Compound  Case  Functional  Remark  Result
aqueous complex formation ([Zn(H2O)6]^2+ + CH2N5^- = [Zn(CH2N5)(H2O)5]^+ + H2O)  ligand, in any protonation state: 5-aminotetrazolate  ωB97M-V/SMD//B3LYP-D4 with no outer waters  this method missed its lab check; the method's mean absolute error on like measurements is 8.1 log units  log10 of the stability constant at 25 °C 4.9; ΔrG° at 25 °C -27.9 kJ/mol
complexation reaction [NiCl2(H2O)4] + Cl⁻ ⇌ [NiCl3(H2O)3]⁻ + H2O in aqueous solution  -  PBE0-D3(BJ)/SMD//B3LYP-D4 with 12 explicit outer waters  the same calculation in ωB97M-V/SMD missed its lab check; the method's mean absolute error on like measurements is 2.2 log units  log10 of the stability constant at 25 °C -3.6
aqueous complex formation ([Zn(H2O)6]^2+ + C3H5O3^- = [Zn(C3H5O3)(H2O)5]^+ + H2O)  ligand, in any protonation state: L-lactate  ωB97M-V/SMD//B3LYP-D4 with 12 explicit outer waters  this method missed its lab check; the method's mean absolute error on like measurements is 1.8 log units  log10 of the stability constant at 25 °C 4.0; ΔrG° at 25 °C -22.7 kJ/mol
ligand substitution in aqueous medium according to [Ag(H2O)5]⁺ + C2H3O2⁻ → [Ag(C2H3O2)(H2O)2] + 3 H2O  ligand, in any protonation state: acetate  LC-ωPBE-D3(BJ)/SMD//B3LYP-D4 with no outer waters  the same calculation in ωB97M-V/SMD missed its lab check; the method's mean absolute error on like measurements is 8.8 log units; a structure keeps a stray imaginary mode  log10 of the stability constant at 25 °C 6.4
the aqueous equilibrium [Sr(H2O)9]²⁺ + Cl⁻ ⇌ [SrCl(H2O)7]⁺ + 2 H2O  -  PBE0-D3(BJ)/SMD//B3LYP-D4 with 12 explicit outer waters  the same calculation in ωB97M-V/SMD missed its lab check; the method's mean absolute error on like measurements is 2.2 log units  log10 of the stability constant at 25 °C 0.4
reaction of [Co(H2O)6]²⁺ with C2H3N in water to give [Co(C2H3N)(H2O)5]²⁺ and H2O  ligand, in any protonation state: acetonitrile  ωB97M-V/C-PCM//B3LYP-D4 with no outer waters  the same calculation in ωB97M-V/SMD missed its lab check  log10 of the stability constant at 25 °C -0.6
aqueous equilibrium [In(H2O)6]³⁺ + C6H5O7³⁻ ⇌ [In(C6H5O7)(H2O)3] + 3 H2O  ligand, in any protonation state: citrate  r2SCAN-D4/SMD//B3LYP-D4 with no outer waters  the same calculation in ωB97M-V/SMD missed its lab check; the method's mean absolute error on like measurements is 8.8 log units  log10 of the stability constant at 25 °C 30.9
[Cr(H2O)6]³⁺(aq) + C2H7NO(aq) ⇌ [Cr(C2H7NO)(H2O)5]³⁺(aq) + H2O  ligand, in any protonation state: ethanolamine  PBE0-D3(BJ)/SMD//B3LYP-D4 with no outer waters  the same calculation in ωB97M-V/SMD missed its lab check; the method's mean absolute error on like measurements is 8.8 log units  log10 of the stability constant at 25 °C 11.6
ligand substitution in aqueous medium according to [Cu(H2O)4]⁺ + C3H3N2⁻ → [Cu(C3H4N2)(OH)] + 3 H2O  ligand, in any protonation state: pyrazole  r2SCAN-D4/SMD//B3LYP-D4 with no outer waters  the same calculation in ωB97M-V/SMD missed its lab check; the method's mean absolute error on like measurements is 8.8 log units  log10 of the stability constant at 25 °C 22.0
displacement of 4 H2O from aqueous [Co(C6H4O2)(H2O)4] by C6H4O2²⁻ to form [Co(C6H4O2)2]²⁻  ligand, in any protonation state: catecholate  PBE0-D3(BJ)/SMD//B3LYP-D4 with 12 explicit outer waters  the same calculation in ωB97M-V/SMD missed its lab check; the method's mean absolute error on like measurements is 2.2 log units  log10 of the stability constant at 25 °C 6.5
the aqueous equilibrium [Ru(H2O)6]³⁺ + C4H2O4²⁻ ⇌ [Ru(C4H3O4)(OH)(H2O)4]⁺ + H2O  ligand, in any protonation state: maleate  r2SCAN-D4/SMD//B3LYP-D4 with no outer waters  the same calculation in ωB97M-V/SMD missed its lab check; the method's mean absolute error on like measurements is 8.8 log units  log10 of the stability constant at 25 °C 27.3
displacement of 3 H2O from aqueous [Fe(H2O)6]³⁺ by one C4H5NO4²⁻ ion to form [Fe(C4H5NO4)(H2O)3]⁺  ligand, in any protonation state: L-aspartate  r2SCAN-D4/SMD//B3LYP-D4 with no outer waters  the same calculation in ωB97M-V/SMD missed its lab check; the method's mean absolute error on like measurements is 8.8 log units  log10 of the stability constant at 25 °C 36.9
ligand-exchange reaction [Cu(H2O)4]⁺ + C7H6N2 → [Cu(C7H6N2)(H2O)2]⁺ + 2 H2O in aqueous solution  ligand, in any protonation state: benzimidazole  r2SCAN-D4/SMD//B3LYP-D4 with 12 explicit outer waters  the same calculation in ωB97M-V/SMD missed its lab check; the method's mean absolute error on like measurements is 1.9 log units  log10 of the stability constant at 25 °C 6.4
reaction of [Ni(C2H3N3)(H2O)5]²⁺ with C2H3N3 in water to give [Ni(C2H3N3)2(H2O)4]²⁺ and H2O  ligand, in any protonation state: 1,2,4-triazole  ωB97M-V/C-PCM//B3LYP-D4 with no outer waters  the same calculation in ωB97M-V/SMD missed its lab check  log10 of the stability constant at 25 °C 3.7
aqueous equilibrium [Cu(CN)2(H2O)2]⁻ + CN⁻ ⇌ [Cu(CN)3]²⁻ + 2 H2O  ligand, in any protonation state: cyanide  r2SCAN-D4/SMD//B3LYP-D4 with 12 explicit outer waters  the same calculation in ωB97M-V/SMD missed its lab check; the method's mean absolute error on like measurements is 1.9 log units  log10 of the stability constant at 25 °C 6.9
the aqueous equilibrium [MnF5]²⁻ + F⁻ ⇌ [MnF6]³⁻  -  ωB97M-V/C-PCM//B3LYP-D4 with no outer waters  the same calculation in ωB97M-V/SMD missed its lab check  log10 of the stability constant at 25 °C -0.5
aqueous equilibrium [Ce(H2O)9]⁴⁺ + F⁻ ⇌ [CeF(H2O)7]³⁺ + 2 H2O  -  ωB97M-V/C-PCM//B3LYP-D4 with no outer waters  the same calculation in ωB97M-V/SMD missed its lab check  log10 of the stability constant at 25 °C 35.1
aqueous equilibrium [TeCl5]⁻ + Cl⁻ ⇌ [TeCl6]²⁻  -  LC-ωPBE-D3(BJ)/SMD//B3LYP-D4 with no outer waters  the same calculation in ωB97M-V/SMD missed its lab check; the method's mean absolute error on like measurements is 8.8 log units  log10 of the stability constant at 25 °C 3.5
reaction of [Zn(H2O)6]²⁺ with C3H4N2 in water to give [Zn(C3H4N2)(H2O)5]²⁺ and H2O  ligand, in any protonation state: pyrazole  ωB97M-V/SMD//B3LYP-D4 with 12 explicit outer waters plus a DLPNO-CCSD(T) correction found without them  the same calculation in ωB97M-V/SMD missed its lab check; the method's mean absolute error on like measurements is 2.3 log units  log10 of the stability constant at 25 °C 3.7
conversion of [Cd(H2O)7]²⁺ to [Cd(C3H4N2)(H2O)5]²⁺ in water with uptake of one C3H4N2 and loss of 2 H2O  ligand, in any protonation state: imidazole  ωB97M-V/SMD//B3LYP-D4 with 12 explicit outer waters  this method missed its lab check; the method's mean absolute error on like measurements is 1.8 log units  log10 of the stability constant at 25 °C 4.4; ΔrG° at 25 °C -25.0 kJ/mol
the aqueous equilibrium [Bi(NH3)3(H2O)3]³⁺ + NH3 + H2O ⇌ [Bi(NH3)4(H2O)4]³⁺  -  r2SCAN-D4/SMD//B3LYP-D4 with no outer waters  the same calculation in ωB97M-V/SMD missed its lab check; the method's mean absolute error on like measurements is 8.8 log units  log10 of the stability constant at 25 °C 3.5
[Fe(H2O)6]³⁺(aq) + C2H3N3(aq) ⇌ [Fe(C2H3N3)(H2O)5]³⁺(aq) + H2O  ligand, in any protonation state: 1,2,3-triazole  ωB97M-V/SMD//B3LYP-D4 with 12 explicit outer waters  this method missed its lab check; the method's mean absolute error on like measurements is 1.8 log units  log10 of the stability constant at 25 °C -0.9; ΔrG° at 25 °C 5.0 kJ/mol
reaction [PbF(H2O)3]⁺ + F⁻ ⇌ [PbF2(H2O)] + 2 H2O in aqueous solution  -  r2SCAN-D4/SMD//B3LYP-D4 with 12 explicit outer waters  the same calculation in ωB97M-V/SMD missed its lab check; the method's mean absolute error on like measurements is 1.9 log units  log10 of the stability constant at 25 °C 0.2
aqueous ligand substitution [SnCl5(H2O)]⁻ + Cl⁻ → [SnCl6]²⁻ + H2O  -  ωB97M-V/C-PCM//B3LYP-D4 with no outer waters  the same calculation in ωB97M-V/SMD missed its lab check  log10 of the stability constant at 25 °C 4.1